compound; symmetry; method; remark; energy of mixing from CdO and MgO in the P63mc structure [meV/atom]
MgCd3O4; P3m1, trigonal; DFT-r2SCAN; doubtful: it includes the strain energy of another functional's geometry; 42.80